r2SCAN+rVV10 gives the band of the Ru-C stretch of CH bonded to two C and Ru (mixed with the skeletal bend at CH bonded to two C and Ru; one mode per cell) at the reacting site after the step Ru(chd)(CO)3 → Ru(chd)(CO)2* + CO (chd = 1,3-cyclohexadiene) on OH-terminated α-cristobalite SiO₂(101) with 4.9 single Si-OH groups per nm² (in-plane cell area of 1.6 nm²) (remark: not checked against measurements; the product may have lower forms; less sure, as it couples to atoms that were held) an infrared intensity per cell for polarization perpendicular to the surface of 3.3 km/mol.